Q: What does r2SCAN give for tetragonal Y$_{2}$Ti$_{2}$Ge$_{2}$N (space group I4/mmm, tetragonal)?
A: The electron occupation of the 4p subshell per germanium atom is 3.3, the Ge 4p-band center vs. E$_{F}$ (occupied states) is -2.67 eV, the electron occupation of the 2p subshell per nitrogen atom is 4.2 and the N 2p-band center vs. E$_{F}$ (occupied states) is -5.01 eV.

Q: What does r2SCAN give for hexagonal LaAgAs (space group P6$_{3}$/mmc, hexagonal)?
A: The electron occupation of the 4s subshell per arsenic atom is 1.6, the As 4s-band center vs. E$_{F}$ (occupied states) is -11.72 eV, the electron occupation of the 4p subshell per arsenic atom is 3.9 and the As 4p-band center vs. E$_{F}$ (occupied states) is -3.38 eV.

Task: estimate the r2SCAN result for tetragonal Ba$_{3}$GeO$_{5}$ (space group I4/mcm, tetragonal).
Answer: electron occupation of the 5p subshell per barium atom 5.9, VBM-referenced center of mass of the occupied Ba 5p partial DOS -11.55 eV, electron occupation of the 4s subshell per germanium atom 0.5, VBM-referenced center of mass of the occupied Ge 4s partial DOS -7.12 eV, electron occupation of the 4p subshell per germanium atom 1.0 and VBM-referenced center of mass of the occupied Ge 4p partial DOS -4.40 eV

Task: estimate the r2SCAN result for trigonal Ce$_{2}$PO$_{2}$ (space group P$\bar{3}$m1, trigonal).
Answer: electron occupation of the 2p subshell per oxygen atom 4.7 and O 2p-band center vs. E$_{F}$ (occupied states) -4.45 eV

Q: What does r2SCAN give for Pd5Sn (space group C2/m)?
A: The electron occupation of the 4d subshell per palladium atom is 9.4, the Pd 4d-band center vs. E$_{F}$ (occupied states) is -2.58 eV, the electron occupation of the 5s subshell per tin atom is 1.3, the Sn 5s-band center vs. E$_{F}$ (occupied states) is -8.15 eV, the electron occupation of the 5p subshell per tin atom is 2.4 and the Sn 5p-band center vs. E$_{F}$ (occupied states) is -4.17 eV.

Q: What does r2SCAN+U+rVV10 give for rhombohedral CsBiMn$_{2}$I$_{8}$ (space group R$\bar{3}$, rhombohedral)?
A: The electron occupation of the 5p subshell per cesium atom is 6.0, the VBM-referenced center of mass of the occupied Cs 5p partial DOS is -7.67 eV, the electron occupation of the 6s subshell per bismuth atom is 2.0, the VBM-referenced center of mass of the occupied Bi 6s partial DOS is -10.70 eV, the electron occupation of the 6p subshell per bismuth atom is 2.3 and the electron occupation of the 3d subshell per manganese atom is 5.3.

Task: estimate the r2SCAN+U result for monoclinic LaCeBr$_{5}$ (space group P2$_{1}$/m, monoclinic).
Answer: electron occupation of the 4p subshell per bromine atom 5.3 and VBM-referenced center of mass of the occupied Br 4p partial DOS -4.53 eV

Q: What does r2SCAN+U give for triclinic SrTi$_{4}$O$_{8}$ (space group P$\bar{1}$, triclinic)?
A: The electron occupation of the 3d subshell per titanium atom is 2.0, the VBM-referenced center of mass of the occupied Ti 3d partial DOS is -4.62 eV, the electron occupation of the 2p subshell per oxygen atom is 5.0 and the VBM-referenced center of mass of the occupied O 2p partial DOS is -4.89 eV.

Q: What does r2SCAN+U give for monoclinic BaCo(SeO$_{3}$)$_{2}$ (space group C2/c, monoclinic)?
A: The electron occupation of the 5p subshell per barium atom is 6.0, the VBM-referenced center of mass of the occupied Ba 5p partial DOS is -10.56 eV, the electron occupation of the 3d subshell per cobalt atom is 7.2, the VBM-referenced center of mass of the occupied Co 3d partial DOS is -2.70 eV, the electron occupation of the 4p subshell per selenium atom is 2.1 and the VBM-referenced center of mass of the occupied Se 4p partial DOS is -5.14 eV.

Task: estimate the r2SCAN result for HoMoO4Cl (space group C2/m).
Answer: electron occupation of the 3p subshell per chlorine atom 5.5 and VBM-referenced center of mass of the occupied Cl 3p partial DOS -1.08 eV

Task: estimate the r2SCAN+rVV10 result for triclinic C$_{6}$H$_{6}$CdN$_{4}$O$_{4}$ (space group P$\bar{1}$, triclinic).
Answer: electron occupation of the 2p subshell per nitrogen atom 3.1, VBM-referenced center of mass of the occupied N 2p partial DOS -4.77 eV, electron occupation of the 1s subshell per hydrogen atom 0.6 and VBM-referenced center of mass of the occupied H 1s partial DOS -6.60 eV

Q: What does r2SCAN+rVV10 give for monoclinic GeH$_{2}$At$_{2}$ (space group C2/m, monoclinic)?
A: The electron occupation of the 4s subshell per germanium atom is 2.0, the VBM-referenced center of mass of the occupied Ge 4s partial DOS is -6.80 eV, the electron occupation of the 4p subshell per germanium atom is 2.0, the VBM-referenced center of mass of the occupied Ge 4p partial DOS is -3.09 eV, the electron occupation of the 1s subshell per hydrogen atom is 1.0 and the VBM-referenced center of mass of the occupied H 1s partial DOS is -5.40 eV.

Task: estimate the r2SCAN result for cubic Dy$_{4}$RhIn (space group F$\bar{4}$3m, cubic).
Answer: electron occupation of the 5p subshell per indium atom 2.4 and In 5p-band center vs. E$_{F}$ (occupied states) -2.18 eV

Q: What does r2SCAN give for monoclinic Cs$_{2}$ReF$_{7}$ (space group C2/c, monoclinic)?
A: The electron occupation of the 5p subshell per cesium atom is 6.0, the VBM-referenced center of mass of the occupied Cs 5p partial DOS is -7.29 eV, the electron occupation of the 5d subshell per rhenium atom is 4.0, the VBM-referenced center of mass of the occupied Re 5d partial DOS is -4.80 eV, the electron occupation of the 2p subshell per fluorine atom is 5.6 and the VBM-referenced center of mass of the occupied F 2p partial DOS is -4.67 eV.

Task: estimate the r2SCAN+rVV10 result for monoclinic Na$_{2}$Pb$_{3}$ThS$_{6}$ (space group C2/m, monoclinic).
Answer: electron occupation of the 6s subshell per lead atom 2.0, VBM-referenced center of mass of the occupied Pb 6s partial DOS -6.72 eV, electron occupation of the 6p subshell per lead atom 1.5, electron occupation of the 6d subshell per thorium atom 2.3, electron occupation of the 5f subshell per thorium atom 0.7 and VBM-referenced center of mass of the occupied Th 5f partial DOS -1.53 eV

Q: What does r2SCAN+rVV10 give for monoclinic Ba$_{6}$Au$_{2}$AsI$_{3}$ (space group C2/m, monoclinic)?
A: The electron occupation of the 4p subshell per arsenic atom is 5.0, the VBM-referenced center of mass of the occupied As 4p partial DOS is -1.89 eV, the electron occupation of the 5p subshell per iodine atom is 5.7 and the VBM-referenced center of mass of the occupied I 5p partial DOS is -4.93 eV.

Task: estimate the r2SCAN result for tetragonal Mg$_{5}$In$_{4}$Sn (space group P4/mmm, tetragonal).
Answer: electron occupation of the 5s subshell per indium atom 1.4, In 5s-band center vs. E$_{F}$ (occupied states) -5.43 eV, electron occupation of the 5p subshell per indium atom 2.8, In 5p-band center vs. E$_{F}$ (occupied states) -2.99 eV, electron occupation of the 5s subshell per tin atom 1.7 and Sn 5s-band center vs. E$_{F}$ (occupied states) -7.28 eV

Q: What does r2SCAN give for pyrochlore Bi$_{2}$Zr$_{2}$O$_{7}$?
A: The electron occupation of the 2p subshell per oxygen atom is 5.0 and the VBM-referenced center of mass of the occupied O 2p partial DOS is -1.97 eV.

Q: What does r2SCAN give for AmTeO5 (space group P-1)?
A: The electron occupation of the 6d subshell per americium atom is 1.3, the VBM-referenced center of mass of the occupied Am 6d partial DOS is -3.57 eV, the electron occupation of the 5f subshell per americium atom is 5.8, the VBM-referenced center of mass of the occupied Am 5f partial DOS is -1.22 eV, the electron occupation of the 5s subshell per tellurium atom is 0.7 and the VBM-referenced center of mass of the occupied Te 5s partial DOS is -9.97 eV.

Q: What does r2SCAN+rVV10 give for monoclinic KLiScCl$_{5}$ (space group C2/c, monoclinic)?
A: The electron occupation of the 3p subshell per potassium atom is 6.0, the VBM-referenced center of mass of the occupied K 3p partial DOS is -11.00 eV, the electron occupation of the 3d subshell per scandium atom is 1.5, the electron occupation of the 3p subshell per chlorine atom is 5.6 and the VBM-referenced center of mass of the occupied Cl 3p partial DOS is -1.20 eV.

Task: estimate the r2SCAN+rVV10 result for orthorhombic Cs$_{2}$ZrAs$_{2}$ (space group Ibam, orthorhombic).
Answer: electron occupation of the 5p subshell per cesium atom 6.0, VBM-referenced center of mass of the occupied Cs 5p partial DOS -9.45 eV, electron occupation of the 4d subshell per zirconium atom 2.8, electron occupation of the 4s subshell per arsenic atom 1.7, VBM-referenced center of mass of the occupied As 4s partial DOS -9.76 eV and electron occupation of the 4p subshell per arsenic atom 4.2

Task: estimate the r2SCAN result for orthorhombic CeScS$_{3}$ (space group Cmcm, orthorhombic).
Answer: electron occupation of the 5d subshell per cerium atom 1.8, electron occupation of the 4f subshell per cerium atom 1.2, Ce 4f-band center vs. E$_{F}$ (occupied states) -0.39 eV, electron occupation of the 3d subshell per scandium atom 1.6, electron occupation of the 3p subshell per sulfur atom 4.7 and S 3p-band center vs. E$_{F}$ (occupied states) -3.23 eV

Q: What does r2SCAN+rVV10 give for orthorhombic Rh$_{3}$Au$_{2}$Bi$_{8}$ (space group Cmmm, orthorhombic)?
A: The electron occupation of the 6p subshell per bismuth atom is 3.1 and the Bi 6p-band center vs. E$_{F}$ (occupied states) is -3.40 eV.

Q: What does r2SCAN+U+rVV10 give for monoclinic Co$_{2}$(TeO$_{3}$)Cl$_{2}$ (space group P2$_{1}$/m, monoclinic)?
A: The electron occupation of the 3d subshell per cobalt atom is 7.2, the VBM-referenced center of mass of the occupied Co 3d partial DOS is -2.82 eV, the electron occupation of the 5s subshell per tellurium atom is 1.4, the VBM-referenced center of mass of the occupied Te 5s partial DOS is -8.54 eV, the electron occupation of the 5p subshell per tellurium atom is 1.9 and the VBM-referenced center of mass of the occupied Te 5p partial DOS is -4.63 eV.

Task: estimate the r2SCAN+rVV10 result for MnNb3Se8 (space group P-6m2).
Answer: electron occupation of the 3d subshell per manganese atom 5.5, Mn 3d-band center vs. E$_{F}$ (occupied states) -2.91 eV, electron occupation of the 4d subshell per niobium atom 4.1, electron occupation of the 4p subshell per selenium atom 4.3 and Se 4p-band center vs. E$_{F}$ (occupied states) -3.10 eV

Task: estimate the r2SCAN result for tetragonal La$_{2}$Pd$_{3}$CuGe$_{4}$ (space group P$\bar{4}$m2, tetragonal).
Answer: electron occupation of the 3d subshell per copper atom 9.7, Cu 3d-band center vs. E$_{F}$ (occupied states) -3.09 eV, electron occupation of the 4s subshell per germanium atom 1.4, Ge 4s-band center vs. E$_{F}$ (occupied states) -8.69 eV, electron occupation of the 4p subshell per germanium atom 2.9 and Ge 4p-band center vs. E$_{F}$ (occupied states) -3.01 eV

Q: What does r2SCAN give for SrZn4Si3 (space group P4/mmm)?
A: The electron occupation of the 3d subshell per zinc atom is 10, the Zn 3d-band center vs. E$_{F}$ (occupied states) is -7.87 eV, the electron occupation of the 3p subshell per silicon atom is 3.9 and the Si 3p-band center vs. E$_{F}$ (occupied states) is -3.39 eV.

Task: estimate the r2SCAN result for BaMgAu4Ga2 (space group R-3m).
Answer: electron occupation of the 4p subshell per gallium atom 2.6 and Ga 4p-band center vs. E$_{F}$ (occupied states) -3.30 eV

Task: estimate the r2SCAN result for tetragonal MnPd$_{12}$Ag$_{3}$ (space group P4/mmm, tetragonal).
Answer: electron occupation of the 3d subshell per manganese atom 5.4, Mn 3d-band center vs. E$_{F}$ (occupied states) -2.88 eV, electron occupation of the 4d subshell per palladium atom 9.4, Pd 4d-band center vs. E$_{F}$ (occupied states) -2.39 eV, electron occupation of the 4d subshell per silver atom 9.8 and Ag 4d-band center vs. E$_{F}$ (occupied states) -4.29 eV

Q: What does r2SCAN give for Ca2PdAu3Al4 (space group P-4m2)?
A: The electron occupation of the 4d subshell per palladium atom is 9.4, the Pd 4d-band center vs. E$_{F}$ (occupied states) is -3.48 eV, the electron occupation of the 5d subshell per gold atom is 9.6, the Au 5d-band center vs. E$_{F}$ (occupied states) is -5.61 eV, the electron occupation of the 3p subshell per aluminum atom is 2.5 and the Al 3p-band center vs. E$_{F}$ (occupied states) is -3.14 eV.

Q: What does r2SCAN give for Ba2Ag7Zn2 (space group C2/m)?
A: The electron occupation of the 5p subshell per barium atom is 6.0, the Ba 5p-band center vs. E$_{F}$ (occupied states) is -14.22 eV, the electron occupation of the 4d subshell per silver atom is 9.9, the Ag 4d-band center vs. E$_{F}$ (occupied states) is -4.96 eV, the electron occupation of the 3d subshell per zinc atom is 10 and the Zn 3d-band center vs. E$_{F}$ (occupied states) is -7.59 eV.

Task: estimate the r2SCAN result for trigonal Nb$_{3}$V$_{8}$Mo (space group P3m1, trigonal).
Answer: electron occupation of the 4d subshell per niobium atom 4.3, Nb 4d-band center vs. E$_{F}$ (occupied states) -1.68 eV, electron occupation of the 3d subshell per vanadium atom 4.0, V 3d-band center vs. E$_{F}$ (occupied states) -1.42 eV, electron occupation of the 4d subshell per molybdenum atom 5.3 and Mo 4d-band center vs. E$_{F}$ (occupied states) -1.88 eV